DFT results

Co substituting for Al at the Σ7 (321)[-111] symmetric tilt grain boundary in CsCl-type NiAl (3.26 solute atoms per nm²) was studied in r2SCAN + Landauer transport (remark: this method missed its lab check on pure metals' clean boundaries; the functionals differ widely on the added resistance; what a magnetic solute adds depends strongly on the functional; may not be converged), where its specific resistance of the spin-up channel equals 1.42 fΩ m² and its spin-down specific resistance equals 1.79 fΩ m². Mo at the Σ3(112)[1-10] symmetric tilt GB in fcc Cu (replacing Cu, 1.6 solute atoms per nm²) was studied in LDA + Landauer transport (remark: the same calculation in r2SCAN missed its lab check on pure metals' clean boundaries; what a magnetic solute adds depends strongly on the functional; the functionals differ on the solute's moment; may not be converged; its magnetic state is unsure), where its specific resistance of the spin-up channel equals 1.31 fΩ m² and its spin-down specific resistance equals 1.31 fΩ m². the hcp Ti (21-31) twin boundary was studied in r2SCAN + Landauer transport (remark: this method missed its lab check; may depend on the cell's size), where its specific resistance of the spin-up channel equals 6.63 fΩ m² and its spin-down specific resistance equals 6.96 fΩ m². Mn at the Σ3 (110) twist grain boundary in bcc Mo (substituting for Mo, 2.37 solute atoms per nm²) was studied in LDA + Landauer transport (remark: the same calculation in r2SCAN missed its lab check on pure metals' clean boundaries; the functionals differ widely on the added resistance; what a magnetic solute adds depends strongly on the functional; the functionals differ on the solute's moment; may not be converged), where its specific resistance of the spin-up channel equals 1.59 fΩ m² and its spin-down specific resistance equals 1.58 fΩ m².